Calculations on the reaction acac* + O* → CH3C(O)CC(CH3)O* + OH* on Mo(110) (acac: acetylacetonate) with harmonic transition-state theory on RPBE//rev-vdW-DF2 yield a base-10 logarithm of the per-site forward rate constant in s⁻¹ at 200 °C and unit coverages of -3.1, a base-10 logarithm of the per-site forward rate constant in s⁻¹ at 300 °C and unit coverages of -0.2, a base-10 logarithm of the per-site forward rate constant in s⁻¹ at 400 °C and unit coverages of 1.8 and a base-10 logarithm of the per-site reverse rate constant in s⁻¹ at 300 °C and unit coverages of 3.6.
Calculations on the reaction RuO4* → RuO3* + O* on Ru(0001) precovered with 7.9 H per nm² (1.02 nm² cell) with harmonic transition-state theory on rev-vdW-DF2 (remark: this method missed its lab check on clean surfaces' barriers; an adsorbed state may be short-lived; it may split as it lands; no saddle, as the path falls straight to the products; may be too fast, as any rise to the separated fragments isn't counted) yield a decadic logarithm of the forward rate coefficient in s⁻¹ at 200 °C of 13.0, a decadic logarithm of the forward rate coefficient in s⁻¹ at 300 °C of 13.1 and a decadic logarithm of the forward rate coefficient in s⁻¹ at 400 °C of 13.0.